Calculated properties

Within HSE06 hybrid DFT, Cd at the Ga position (Cd_Ga) (8-fold site) in Ti4VGa3 (I4/mmm) (1 out of 12) is found to have a calculated HOMO-LUMO energy gap ΔE_HL of 0.000 eV.